Calculated properties

Compound	Symmetry	System	Method	Remark	Result
pristine Cu2O(111)	-	surface O atom (bonded to Cu, and to C and Ga of the adsorbate; 1.1 Å above the adsorbate-free surface's top heavy atom) beside reacted GaMe3 (split into C2H6Ga (on O) and CH3O (with O from the slab, with no bond to the surface)), adsorbed at an areal density of 0.81/nm²	r2SCAN ΔSCF on r2SCAN+rVV10 geometries	its lab check passed, but had no case like this; another termination may be more stable; the surface is metastable, as it has a lower form; includes a rearrangement of the slab; other products may be lower	O 1s BE (vs. E_vac of the adsorbate-free surface, one-point calibration to experiment) 536.55 eV; O 1s chemical shift referenced to the substrate's own O 1s line 0.82 eV; initial-state component of the O 1s binding energy shift with respect to the substrate line -0.46 eV; final-state contribution to the O 1s core-level shift relative to the substrate peak 1.28 eV
gallium(III) nitride (GaN)	-	Ca(Ga)-F(i) complex, q = -1, S = 1/2, approximately C1 symmetry	HSE06	-	integrated spin density summed over all Ca sites 0.03 electrons; integrated spin density summed over all F sites 0.04 electrons; integrated spin density summed over all Ga sites -0.01 electrons; integrated spin density summed over all N sites 0.94 electrons
rupture of the Si–N linkage of Si(CH2SiH3)(OH)2-NHSiH3 (a molecular model of SiCN) on attack by HF together with HCl in water	-	explicit solvation by 3 extra waters, 1 molar etchant in preassociated form, associative channel	ωB97M-V/C-PCM//B3LYP-D4	this method missed its lab check; ωB97M-V's Si-N barriers are far below those from measured etch rates	Gibbs free energy barrier at 25 °C (largest rise from the reactants or any preceding minimum) 22.8 kJ mol⁻¹; log10 of the reaction rate per bond in 1/s from the Eyring equation at 25 °C with the preassociated etchant complex at 1 M 8.8
RuTi	Pm-3m	Li dissolved, Δμ_i ≤ 0 and vacancy E_f ≥ 0 as the only bounds on the rich limits, no limits from other compounds	PBEsol on r2SCAN geometries	the same calculation in r2SCAN missed its lab check; this route is in doubt	equilibrium activation energy Q for diffusion via Ru vacancies in the Ru-rich limit, measured from its lowest-energy site 8.66 eV; equilibrium activation energy for diffusion by the Ru vacancy mechanism, relative to its most stable site (Ti-rich limit) 5.28 eV
aluminium nitride (AlN)	-	Be(Al)-Zr(Al) complex, charge +1, spin 1/2, about C1 symmetry, nucleus: N with 4 Al at 1.89 to 1.90 Å, 2.88 Å from the atom with the most spin	PBEsol on HSE06 geometries	-	a_iso(¹⁴N) 2.60 MHz; ¹⁴N anisotropic hyperfine constant b (A∥ = a + 2b) 3.26 MHz; ¹⁴N nuclear quadrupole coupling constant 0.35 MHz; net spin within the atom's Voronoi cell 0.061 electrons
second transition state in the aqueous oxidation of the Ge-Ge bond of GeH(GeH3)(OH)-GeH3 (a cluster model of germanium) by H2O2 with HCl	-	3 further explicit waters, etchant at 1 mol/L, its parts already together, multistep oxidation; at this point: H transfer	ωB97M-V/SMD//B3LYP-D4	-	Wiberg bond index (WBI) for the Ge-Ge bond to the departing group 0.96; IAO partial charge of the central Ge 0.50 e; leaving-germanium IAO charge 0.29 e
zinc-blende GaP	#216	Tc replacing Ga, charge 0, atom: P with 1 Tc at 2.29 Å and 3 Ga at 2.38 Å, 2.3 Å from the defect	PBEsol ΔSCF on r2SCAN geometries	such values missed their lab check, which had only other elements; one k-point can split like atoms by about 0.3 eV	P 2p core-level shift (CLS) referenced to the ideal bulk crystal 0.01 eV
Ruddlesden-Popper Sr4Ti3O10 with Sr-site Ca substitution (x = 1/2 per formula unit)	-	stress-free, space group P1, the ideal Ruddlesden-Popper cell's axes a ≤ b, single domain at 0 K and fixed strain	LDA	the same calculation in r2SCAN+rVV10 missed its lab check; the cell is polar, so this may be a frozen ferroelectric's response	Tr(ε_static)/3 111; zero-frequency relative permittivity along a 167; static ε_r along b 128; static dielectric constant along c 37.3
zirconium boride (ZrB2)	P6/mmm	V dissolved, Δμ_i ≤ 0 and vacancy E_f ≥ 0 as the only bounds on the rich limits, no limits from other compounds	RPBE on r2SCAN geometries	not checked against measurements; may not be converged with the cell's size; this route is in doubt	equilibrium interstitial diffusion activation energy Q in the Zr-rich limit, measured from its lowest-energy site 9.11 eV; equilibrium interstitial diffusion activation energy Q in the B-rich limit, measured from its lowest-energy site 12.10 eV
exchange reaction SnHCl3(g) + AlH3(g) → SnH2Cl2(g) + AlH2Cl(g)	-	-	CCSD(T)//ωB97X-D3(BJ)	not checked against measurements	enthalpy change from reactants to products at 298 K -84.2 kJ mol⁻¹
pristine (10-10) surface of wurtzite ZnO	-	ordered monolayer of the thiol C6HF5S (R-SH → RS* + H*, R = pentafluorophenyl, H* on a surface anion)	r2SCAN+rVV10 on rev-vdW-DF2 geometries	this kind of calculation missed its lab check	grafting density giving the lowest per-molecule energy (of 2.39, 2.98 and 3.98) 2.98 molecules/nm²
proton-transfer transition state of the gas-phase ligand exchange HfI4 + CH3CH(CH3)OH → Hf(CH3CH(CH3)O)I3 + HI	-	on the S = 0 spin surface	ωB97X-D3(BJ)	-	imaginary-mode wavenumber (magnitude) 543 cm⁻¹; Hirshfeld partial charge summed over the first reactant's atoms -0.02 e